Calculated properties

When a sheet of MoW2SeS5 is calculated with HSE06 hybrid DFT (remark: doubtful: it includes the strain energy of another functional's geometry), the ΔE_mix vs. isostructural 2D Mo₃SeS₅ and 2D W₃SeS₅ is -2.096 meV atom⁻¹.